DFT-r2SCAN predicts that tetragonal NbV3W4 (P4/mmm, #123) has a worst-axis ρ_0λ of 6.61 ×10⁻¹⁶ Ω m².
DFT-r2SCAN gives tetragonal Al9BaPt2 (I4_1/amd, #141) a density of states at the Fermi energy including spin-orbit interaction of 0.33 per eV per atom.
DFT-r2SCAN gives tetragonal CuIr4Ti5 (P4/mmm, #123) a worst-axis ρ_0λ of 35.9 ×10⁻¹⁶ Ω m².
r2SCAN+U+rVV10 predicts that trigonal Br9Cs3Mn2Pb (P-3m1, #164) has a m_e* of 0.40 m₀.
DFT-r2SCAN predicts that tetragonal Ge4IrLa2Ni3 (P-4m2, #115) has a DOS at E_F of 0.49 per eV per atom.
DFT-HSE06 predicts that Cs6At2Br3 (C2/m) has a calculated energy band gap of 0.0 eV.
DFT-r2SCAN predicts that tetragonal Au4Ba2Ge3Si (P-4m2, #115) has an average Ba Bader charge of 1.31 e, an average Au Bader charge of -0.81 e, an average Ge Bader charge of 0.11 e and an average Si Bader charge of 0.29 e.
r2SCAN+U predicts that monoclinic Ag2F8GaNi (P2/m, #10) has a pressure coefficient of the band gap dE_g/dP of -3.1 meV/GPa, a calculated volume deformation potential of the band gap a_V of 0.13 eV, a calculated slope of the minimum direct gap vs. ln(V/V_0) of -1.47 eV, a log-log slope of magnetic moment versus volume of -0.01 and a B of 40.8 GPa.
DFT-r2SCAN gives Cs3NaNp2O9 (P-3m1) a ⟨V_Bader⟩(Cs) of 30.3 Å3, a ⟨V_Bader⟩(Na) of 9.7 Å3, a ⟨V_Bader⟩(Np) of 13.5 Å3 and a ⟨V_Bader⟩(O) of 15.2 Å3.
DFT-HSE06 predicts that hexagonal FeNi (P-6m2, #187) has a calculated energy band gap of 0.0 eV.
DFT-r2SCAN gives orthorhombic Pd5Sc2Zr (Pbam, #55) an average Sc Bader charge of 1.63 e, an average Zr Bader charge of 1.71 e and an average Pd Bader charge of -0.99 e.
DFT-r2SCAN gives hexagonal GaHfZn (P-6m2, #187) a worst-axis ρ_0λ of 23.4 ×10⁻¹⁶ Ω m².
DFT-r2SCAN gives monoclinic Ca2GaIn2 (C2/m, #12) a shortest In–Ga distance of 2.76 Å, a shortest Ca–In distance of 3.24 Å and a shortest Ca–Ga distance of 3.26 Å.
r2SCAN+rVV10 predicts that monoclinic AgGaTe3Zn (Cm, #8) has a V_zz at the Ga nucleus of -3.66 ×10²¹ V/m², a gallium electric field gradient (EFG) asymmetry parameter of 0.44, an absolute value of the nuclear quadrupole coupling constant of gallium of 15.1 MHz and a highest nuclear quadrupole resonance frequency of gallium of 7.80 MHz.
DFT-r2SCAN gives Bi2ZrF11 (Ibam) an imaginary part of the interband dielectric function at 0.5 eV of 1.5, an imaginary part of the interband dielectric function at 0.75 eV of 3.1, an imaginary part of the interband dielectric function at 1 eV of 4.7, an imaginary part of the interband dielectric function at 1.25 eV of 2.0, an imaginary part of the interband dielectric function at 1.5 eV of 0.43 and an imaginary part of the interband dielectric function at 2 eV of 0.65.
DFT-r2SCAN predicts that Pt2RhIn (I4/mmm) has a saturation magnetization of 0.25 T and a spin polarization at the Fermi level of -43 %.